Computed values

Compound; Symmetry; Case; Method; Remark; Result
MnP-type nickel monosilicide; -; (011) top surface, current along [100], single crystal with fully diffuse surfaces; r2SCAN + a Boltzmann size-effect model; "not checked against measurements; its bulk resistivity comes from a calculation that missed its lab check"; "295 K resistivity of a square nanowire, 5 nm × 5 nm cross-section 20.9 μΩ cm; 295 K resistivity of a square nanowire, 10 nm × 10 nm cross-section 15.3 μΩ cm; 295 K resistivity of a square nanowire, 20 nm × 20 nm cross-section 12.2 μΩ cm"
In segregated at the Σ7 (21-30)[0001] symmetric tilt grain boundary in hcp Ru; -; one solute atom per 0.61 nm²; PBEsol; "only its sign in r2SCAN was checked against measurements; the host has moments that may be an artifact"; change in ideal work of separation per segregant atom, Rice-Wang thermodynamic model, segregant remaining at its as-fractured site (negative if embrittling) -0.67 eV
the reaction BO* → B* + O* on Al/Rh-terminated RhAl(110); -; -; r2SCAN+rVV10//rev-vdW-DF2; the same calculation in rev-vdW-DF2 missed its lab check; barrier height from the adsorbed reactant to the transition state 1.88 eV
clean Ir(111); -; "surface Ir atom (bonded to 9 Ir, and to Se of the adsorbate; 0.1 Å above the adsorbate-free surface's top heavy atom; one of 2 alike) beside reacted H2Se (split into Se (on Ir) and 2 × H (on Ir)), coverage 0.98 per nm²"; RPBE ΔSCF on r2SCAN+rVV10 geometries; "its lab check passed, but had no case like this; other products may be lower"; "Ir 4f7/2 binding energy (referenced to the Fermi level, calibrated to one measured line) 60.52 eV; XPS chemical shift of Ir 4f7/2 from the substrate component -0.28 eV"
gas-phase dissociation BMe3(PH3)⁺ → BMe2(PH3)⁺ + CH3; -; -; ωB97M-V//ωB97X-D3(BJ); not checked against measurements; fragmentation energy at 0 K 0.35 eV
am-InGaZnO4; -; O atom (bonded to 1 In and 3 Zn at 1.91 to 2.13 Å), defect-free, quenched sample 1; LAK on r2SCAN geometries; "such values missed their lab check; a learned potential made the glass"; ¹⁷O quadrupole coupling constant (C_Q) -1.19 MHz
pair of neutral Rh and Hf atoms in vacuum; -; lowest electronic state found, relative to the separate atoms; scalar-relativistic PBE0; not checked against measurements; "interaction energy at a separation of 0.35 Å 10744.7 eV; interaction energy at a separation of 0.4 Å 7338.4 eV; interaction energy at a separation of 0.45 Å 5104.6 eV; interaction energy at a separation of 0.5 Å 3578.9 eV; interaction energy at a separation of 0.6 Å 1892.3 eV; interaction energy at a separation of 0.7 Å 1071.4 eV"
Sn_In-H complex near the a-HfO2/a-In2O3 interface; -; 0.3 Å into the amorphous In2O3 from interface 1; HSE06; "one site in one model; one charge is only metastable; its depth differs with its charge; this method missed its lab check"; (+2/+1) charge transition level above the a-In2O3 VBM 3.77 eV
a-In-Ga-O (cation ratio In:Ga = 1:2); -; O atom (bonded to 1 In and 2 Ga at 1.83 to 2.11 Å), defect-free, quenched sample 1; r²SCAN; "such values missed their lab check; a learned potential made the glass"; "¹⁷O quadrupole coupling constant (C_Q) 4.85 MHz; quadrupolar asymmetry 0.09"
H-terminated Si(001)-(2×1) under +1.5% in-plane strain; -; reaction H* + H* → H2(g) (recombinative desorption) with one atom from each of two neighbouring top atoms that aren't dimerised (SiH-H and SiH-H), 2.44 nm² cell; r2SCAN+rVV10; not checked against measurements; "reaction energy including product desorption 0.24 eV; surface reaction energy excluding product desorption 0.22 eV; desorption energy of the gas-phase product 0.01 eV"
amorphous In-Ga-Zn oxide (In:Ga:Zn = 3:2:1); -; "O atom (neighbours Ga at 1.84 Å (which has 3 O), In at 2.05 Å (6 O), In at 2.28 Å (6 O); 3.01 Å from the defect) at an O vacancy (charge +1; the missing O was bonded to 2 In, 1 Ga and 1 Zn; nearest metals Ga at 2.0 Å, Zn at 2.5 Å, In at 2.7 Å, In at 3.1 Å and In at 3.6 Å)"; HSE06 on r2SCAN geometries; "a learned potential made the glass; it may ionize in a larger cell; this form is never the stable one in HSE06"; "s-orbital spin population in the atom's PAW sphere 0.007 electrons; p contribution to the atom's net spin in its projector augmented-wave (PAW) sphere 0.035 electrons"
a-InGaZnO (In:Ga:Zn = 5:1:6) with one O atom replaced by F; -; at an O site originally bonded to Ga at 1.82 Å, In at 2.15 Å, In at 2.16 Å, Fermi level at the conduction band minimum, against ½F2 and ½O2; r²SCAN; "a learned potential made the glass; not checked against measurements; one site in one model; may include the glass's own relaxation; in a larger cell the conduction band may take its electrons"; defect formation energy E^f[X^q] for q = -1 2.08 eV
Rh(cyclo[C(CH2)CHCHCHCH])(chd) adsorbed on Rh(111); -; chd: 1,3-cyclohexadiene; r2SCAN+rVV10//rev-vdW-DF2; "the same calculation in rev-vdW-DF2 missed its lab check; the slab's lower magnetic state isn't used"; ΔEf (vs. Rh(s), CH4(g), H2(g)) 11.04 eV
the reactant complex of the gas-phase ligand exchange Rh(CH2CHCH2)(CO)2 + Al(CH3)3 → Rh(CH3)(CO)2 + Al(CH2CHCH2)(CH3)2; -; singlet; ωB97X-D3(BJ); -; "S_rel (298 K, 1 bar, separated reactants as zero) -186.6 J/(mol K); d(Rh–Al) of the additional bond between the reactants 2.65 angstrom; Rh-Al Mayer bond order (extra bond between the reactants) 0.21; total Hirshfeld charge of the reactant 1 fragment 0.32 e"
gas-phase reaction Mn(EtCp)2 + HF → Mn(EtCp)F + EtCpH; -; -; transition-state theory on PBE0-D3(BJ); "not checked against measurements; a ground state's spin is unsure; the products need a change of spin; the barrier from the reactants' complex may be much higher"; "base-10 logarithm of the per-molecule reaction rate in s⁻¹ at 200 °C and p(co-reactant) = 100 Pa -9.3; base-10 logarithm of the per-molecule reaction rate in s⁻¹ at 300 °C and p(co-reactant) = 100 Pa -7.1; base-10 logarithm of the per-molecule reaction rate in s⁻¹ at 400 °C and p(co-reactant) = 100 Pa -5.6"
gaseous SeHCl⁺; -; doublet, cation of: chlorohydridoselenium; ωB97X-D3(BJ); -; zero point energy (ZPE) 0.234 eV
the gas-phase ion-pair formation e⁻ + GeMe3(NHtBu) → GeMe2(NHtBu)⁺ + CH3⁻ + e⁻; -; -; r2SCAN-D4//ωB97X-D3(BJ); not checked against measurements; 0 K thermochemical threshold energy 8.86 eV
clean (0001)-oriented α-Al2O3 surface; -; "F atom (in CF; bonded to C) of reacted CF2 (split into CF (on Al and O) and F (on Al)), coverage 0.73 per nm²"; PBEsol ΔSCF on r2SCAN+rVV10 geometries; "its lab check passed, but had no case like this; other products may be lower"; F 1s core-level binding energy (CLBE, from the surface's pre-adsorption vacuum level, aligned to one measured peak) 692.63 eV
cobalt disilicide; Fm-3m; vanadium at an interstitial site; PBEsol; not checked against measurements; "formation energy above that of the most favorable V site, at the Co-rich extreme where the formation energy of a native defect falls to zero 0.00 eV; formation energy above that of the most favorable V site, at the Si-rich extreme where the formation energy of a native defect falls to zero 0.00 eV; formation energy relative to the most stable V site, at the midpoint of the chemical potential range 0.00 eV"
NbIrSi; Pnma; r2SCAN structure, axes b < a < c; HSE06; -; "specific Sharvin conductance, (001) plane 0.130 ×10¹⁵ S/m²; specific Sharvin conductance, (100) plane 0.140 ×10¹⁵ S/m²; specific Sharvin conductance, (010) plane 0.168 ×10¹⁵ S/m²; specific Sharvin conductance, (110) plane 0.160 ×10¹⁵ S/m²; specific Sharvin conductance, (101) plane 0.136 ×10¹⁵ S/m²; specific Sharvin conductance, (011) plane 0.163 ×10¹⁵ S/m²"
substitutionally doped 2H-WSe2 (P63/mmc, N on Se, site fraction 6.25%, N_N = 2.0×10²¹ cm⁻³); -; bulk layered crystal, periodic array of neutral dopants, at the undoped r2SCAN+rVV10 lattice, no spin-orbit coupling; TASK on r2SCAN+rVV10 geometries; "not checked against measurements; its carriers are neither clearly free nor bound; the valence band edge is ill-defined"; "doping-induced shift of the lowest VBM-derived level -0.391 eV; spectral weight (SW) of the lowest of the levels split from the top of the valence band 52 %; doping-induced shift of the second-lowest sublevel of the split valence band edge 1.136 eV; spectral weight of the second-lowest sublevel of the split valence band edge 36 %"
iPr-dad adsorbed on Al/Co-terminated CoAl(110); -; iPr-dad: 1,4-diisopropyl-1,4-diazabutadiene; detailed balance with unit sticking on RPBE//rev-vdW-DF2; the same calculation in rev-vdW-DF2 missed its lab check on binding energies; "log10 k_des (s⁻¹) at 200 °C 10.6; log10 k_des (s⁻¹) at 300 °C 12.2; log10 k_des (s⁻¹) at 400 °C 13.3"
ferroelectric o-phase (Pca21) Hf0.5Zr0.5O2 (001) layer between two grounded Ti-terminated TiN (111) contacts; -; 8 cation planes thick, ordered alloy, rock-salt TiN strained to fit the film, abrupt single-domain model, polarization counted from cubic fluorite, polarized from bottom to top, with one O vacancy between cation planes 3 and 4 from the bottom, on a site that is threefold in the bulk, one per 79 Å², neutral cell, planes counted from the interface that the polarization points away from; r2SCAN+rVV10; "not checked against measurements; the film became distorted at an interface"; "ΔE_band relative to EF at cation plane no. 1 (defective − defect-free) 0.00 eV; ΔE_band relative to EF at cation plane no. 2 (defective − defect-free) 0.00 eV; ΔE_band relative to EF at cation plane no. 3 (defective − defect-free) 0.02 eV; ΔE_band relative to EF at cation plane no. 4 (defective − defect-free) 0.06 eV; ΔE_band relative to EF at cation plane no. 5 (defective − defect-free) 0.03 eV; ΔE_band relative to EF at cation plane no. 6 (defective − defect-free) 0.00 eV"
β-Si3N4(0001) with 6.0 Si-H and 6.0 NH per nm²; -; "band of the antisymmetric Si-N stretch of NH bonded to two Si (mixed with the bend of SiH bonded to three N; bend of NH bonded to two Si; 9 modes per cell), 1.5 nm² cell"; PBEsol; not checked against measurements; infrared band strength per cell for out-of-plane polarisation 21 km/mol
Si0.5Ge0.5(100)-(2×1), one H per dimer atom, with 6.5 H per nm² then replaced by F; -; 1.23 nm² cell; rev-vdW-DF2//r2SCAN+rVV10; "a rebuilt layer, which a real surface needn't reach; one random arrangement of the alloy; r2SCAN+rVV10 missed its lab check on level shifts"; change in the vacuum level from the unmodified surface, with potentials aligned deep in the slab 1.02 eV
organosilicate glass (SiCOH) with one methyl group to three Si (modelled as Si30C10O55H30); -; one N2 molecule, at one cell's bottleneck, centred 0.53 Å from the nearest atom of the undisturbed glass, closest contact N to H 2.46 Å; rev-vdW-DF2 on r2SCAN+rVV10 geometries; "not checked against measurements; the glass is a bond-switching model"; "activation energy of permeability (peak of the lowest-barrier path across the glass, gas-phase reference) 0.60 eV; bottleneck energy of the easiest diffusion path through the glass, relative to the most stable site 0.86 eV"
three-coordinated Ge defect (2 × Ge, 1 × O neighbors) near the interface of Ge(001) with Al2O3; -; 0.9 Å into the Ge from interface 1, the upper (001) face of Ge against Al2O3, total charge +1, reaction: Ge-H + H in a bond of the channel → bare Ge + H2; HSE06 + transition-state theory with a kT/h prefactor; "one path at one site in one model; the bonds that change differ from those named; not checked against measurements"; "base-10 logarithm of the zero-point-corrected forward rate in s⁻¹ at 125 °C 2.5; base-10 logarithm of the zero-point-corrected forward rate in s⁻¹ at 400 °C 7.0"
single cobalt adatom on suspended monolayer MoTe2 (1H polytype) without defects; -; -; r2SCAN+rVV10; not checked against measurements; Eb for penetration through the sheet, from the most stable site 2.33 eV
SiO2 on the {0001} faces of 4H-SiC (structural model 4); -; "Si atom (bonded to 3 O at 1.61 to 1.67 Å and 1 C at 1.85 Å; 0.9 Å into the amorphous SiO2 from the interface at the C face (000-1) of 4H-SiC) in a stack"; HSE06 ΔSCF; "atoms' shifts narrowly missed their lab check; one small model of the interface; the frozen core made Si's shifts 12% too large in test molecules; includes this model's interface dipole"; Si 2p chemical shift from the average binding energy in the bulk-like region of the 4H-SiC 1.82 eV
monoclinic hafnium(IV) oxide; -; point defect Co_i, charge +2, spin 1/2, about Ci symmetry; HSE06; -; "sum of Co atomic spin populations 1.01 electrons; sum of Hf atomic spin populations 0.00 electrons; sum of O atomic spin populations 0.00 electrons"
K2SrIn7; Cmcm; r2SCAN structure, axes a < b < c; LAK + Boltzmann transport with a constant mean free path; the same calculation in r2SCAN missed its lab check; "Hall carrier concentration nH at 295 K (from the magnitude of the mean RH) 0.995 ×10²² cm⁻³; Hall mobility per nm of mean free path at 295 K 1.45 cm2/V·s"
gaseous IrCp(NH3); -; name: ammine(cyclopentadienyl)iridium; PBE0-D3(BJ)//ωB97X-D3(BJ); not checked against measurements; "vertical ionization potential 5.73 eV; AIE 5.62 eV; adiabatic electron affinity including structural rearrangement of the anion 0.23 eV; anion VDE (rearranged anion structure) 0.71 eV"